Calculated properties

Ba2WGaO6 (space group Fm-3m) by rSCAN => ΔEf -2.65 eV atom⁻¹
SnK2Cl4I2 (space group I4/mmm) by DFT (PBEsol) => conduction-band effective mass 0.34 m_e
InCuAl2O5 (space group P3m1), on the lattice of Sc2CuInO5 by revTPSS => D(E) averaged from about 0.2 eV below to about 0.2 eV above EF 0.341 states/eV per atom, maximum atom-resolved spin moment 0.132 Bohr magnetons
Cu3Pt5 (space group P4/mmm) by optB88-vdW => ΔEf -0.09 eV atom⁻¹
Sn3Pd2RhY2La (space group Amm2) by DFT (r2SCAN) => a 4.018 angstrom, b-axis length 13.14 angstrom, unit-cell parameter c 7.593 angstrom, ρ 8.191 g cm⁻³, average nearest-neighbour interatomic distance 2.870 angstrom
SnSiP2 (space group I-42d) by DFT (r2SCAN) => ρ 4.001 g cm⁻³, average nearest-neighbour interatomic distance 2.400 angstrom, a 6.551 angstrom, unit-cell parameter c 8.075 angstrom, average distance from the Sn site to its 4 nearest neighbors 2.857 angstrom
Cu2PdSi (space group Amm2) by MN15-L => D(E) averaged from about 0.2 eV below to about 0.2 eV above EF 0.289 states/eV per atom
Al2Se3 (aluminium selenide) (space group I41md) by hybrid DFT (HSE06) => ρ 3.465 g cm⁻³, average nearest-neighbour interatomic distance 2.368 angstrom, a 7.087 angstrom, unit-cell parameter c 11.10 angstrom, mean first-shell distance at the Se site 2.410 angstrom [experiment: Al2Se3 (defect wurtzite, P63mc): density 3.91 g/cm³]
Mn6NiAs2 (space group P-62m) by DFT-LDA (remark: doubtful) => D(E) averaged from about 0.2 eV below to about 0.2 eV above EF 1.071 states/eV per atom, DOS spin polarization near EF -20.44 %, maximum atom-resolved spin moment 2.744 Bohr magnetons
Al3PtCo2 (space group P4/mmm) by DFT-LDA => elastic tensor component C33 265.8 GPa, elastic tensor component C44 121.6 GPa, VRH Poisson's ratio 0.283, longitudinal acoustic velocity (polycrystalline average) 6.169 km/s, transverse sound velocity vt of the polycrystalline aggregate 3.394 km/s, θD from the mean sound velocity 492.1 K
ordered Zr0.75Ti0.25Se (space group Fdd2) by PET-OMAD-S (machine-learned potential) => mean atomic volume 18.7 Å^3/atom
Ru2VTi3Si4 (space group Amm2), +1.5% uniaxial strain along [010] by DFT (PBEsol) => D(E) averaged from about 0.2 eV below to about 0.2 eV above EF 0.799 states/eV per atom, maximum atom-resolved spin moment 0.000 Bohr magnetons, strain energy per atom 2.749 meV/atom, axial stress under uniaxial loading (tensile positive) 4.146 GPa
Ta3NbO6 (space group P-1), -1.2% uniaxial strain along [100] by DFT (PBEsol) => conduction-band effective mass 1.54 m_e
Zn4Cu3Ag (space group P4/mmm) by PET-OMat-S (machine-learned potential) => elastic tensor component C44 66.19 GPa, VRH Poisson's ratio 0.380, longitudinal acoustic velocity (polycrystalline average) 4.086 km/s, transverse sound velocity vt of the polycrystalline aggregate 1.801 km/s, θD from the mean sound velocity 252.4 K
Co2O3 (cobaltic oxide) (space group Ia-3) by DFT (PBEsol) (remark: without LO-TO splitting) => highest Γ-point phonon frequency 696 cm^-1
Ne (space group Im-3m) by HSE06+D3 (remark: doubtful: two programs disagree under rVV10) => ρ 1.850 g cm⁻³, average nearest-neighbour interatomic distance 2.865 angstrom, a 3.309 angstrom, average distance from the Ne site to its 8 nearest neighbors 2.865 angstrom [experiment: Ne (fcc, Fm-3m): density 1.444 g/cm³]